With r²SCAN, we obtain for Ru7In3 [C2/m] a formation energy of 0.26 eV per atom.
Calculations on TaSn4S8Se2 [P3m1] with r2SCAN+rVV10 yield a formation energy of -0.64 eV per atom.
Calculations on Ti4NiRh [P4/mmm] with SevenNet-0 (machine-learned potential) yield a formation energy of -0.51 eV per atom.
Calculations on Au5NiAs [P4/mmm] with r²SCAN yield a formation energy of 0.18 eV per atom.
Calculations on K2Ba2SbBi [P4mm] with r²SCAN yield a formation energy of -0.85 eV per atom.
Calculations on Ba2TeSe2 [I4/mmm] with WC (remark: doubtful: it includes the strain energy of another functional's geometry) yield a formation energy of -1.61 eV per atom.
With PBEsol, we obtain for Sc4SnC2Se [P-6m2] a formation energy of -1.00 eV per atom.
Calculations on CaMn2NbO6 [P1] with r²SCAN yield a formation energy of -2.63 eV per atom.
Calculations on FeAu [R-3m] (moments aligned ferromagnetically) with WC yield a formation energy of 0.28 eV per atom.
With BEEF-vdW, we obtain for NbRe2S2Se4 [P3m1] a formation energy of -0.41 eV per atom.
Calculations on In4GeO4 [Cmc2_1] with HSE06 yield a formation energy of -1.10 eV per atom.
With PET-OMat-S (machine-learned potential), we obtain for Ti2MnPt2CoAl2 [C222] (C222 ordering) a formation energy of -0.75 eV per atom.
Calculations on Ca3Sc2O6 [I4/mmm] with LDA (remark: doubtful: it includes the strain energy of another functional's geometry) yield a formation energy of -3.45 eV per atom.
Calculations on ScTiPbN [P-3m1] (P-3m1 order with 17% unlike pairs) with r²SCAN yield a formation energy of -1.19 eV per atom.
With HSE06, we obtain for ruthenium tetraphosphide [C222_1] a formation energy of -0.58 eV per atom.
Calculations on Ti8LiPdZn2 [I4/mmm] with r²SCAN yield a formation energy of -0.18 eV per atom.
With PET-OMat-S (machine-learned potential), we obtain for CoAl5 [P-3m1] a formation energy of -0.10 eV per atom.
With BLYP, we obtain for Pb3Au2Zn2P4 [P-3m1] (remark: doubtful: it includes the strain energy of another functional's geometry) a formation energy of 0.01 eV per atom.
With r2SCAN+D3(BJ), we obtain for K2I3BrF2 [I4mm] (remark: doubtful: it includes the strain energy of another functional's geometry) a formation energy of -1.60 eV per atom.
With PBEsol, we obtain for LiTiPt6 [P4/mmm] a formation energy of -0.67 eV per atom.
With HSE06, we obtain for Sc4AsTeSeS [Imma] (ordered, space group Imma, 100% unlike pairs) (remark: doubtful: it includes the strain energy of another functional's geometry) a formation energy of -1.69 eV per atom.
Calculations on TiZrSnS6 [R3] with rev-vdW-DF2 yield a formation energy of -1.16 eV per atom.
Calculations on Mg8Pt4Pd2ZnAu [P2/m] with PBEsol yield a formation energy of -0.67 eV per atom.
With vdW-DF2, we obtain for Sr4AuAg3 [Pmm2] a formation energy of -0.61 eV per atom.
Calculations on Pd15AgSn4 [P4/mmm] with PET-OMat-S (machine-learned potential) yield a formation energy of -0.42 eV per atom.
Calculations on Tl2Cu2STe [Amm2] with PET-OMAD-S (machine-learned potential) yield a formation energy of -0.12 eV per atom.
Calculations on LaMn2 [Fd-3m] with PBEsol (remark: not the ground state) yield a formation energy of 0.29 eV per atom.
With HSE06, we obtain for TaTiMoPd [P4mm] (remark: doubtful: it includes the strain energy of another functional's geometry) a formation energy of -0.38 eV per atom.
With PBEsol, we obtain for Cu2ZnHfS4 [Pmn2_1] a formation energy of -0.80 eV per atom.
With mBEEF, we obtain for BaCa3Pt6Cu2 [R3m] (remark: doubtful: it includes the strain energy of another functional's geometry) a formation energy of -0.80 eV per atom.
With SCAN, we obtain for PbCdSTe [R3m] a formation energy of -0.42 eV per atom.
Calculations on Sc4SiPS2 [Cccm] with PBEsol yield a formation energy of -1.60 eV per atom.